Calculated properties

HfMo3O8 (space group P3m1), temperature: 300 by Boltzmann equation in the hybrid HSE06 => directionally averaged HSE06 κ_L at 300 K 14.2 W/(m K), LTC in the most thermally resistive direction at 300 K from the phonon Boltzmann equation at the HSE06 level 11.18 W/(m K), lattice thermal conductivity anisotropy ratio κ_max/κ_min at 300 K (BTE, HSE06) 1.41, mode-averaged relative phonon linewidth ⟨Γ/ω⟩ (HSE06 + BTE, 300 K) 0.89 %, relative coherence contribution to the lattice thermal conductivity at 300 K (BTE, HSE06) 1.93 %
Bi6O6TeBr4 (space group Amm2, no. 38) by HSE06 => theoretical energy gap 0.91 eV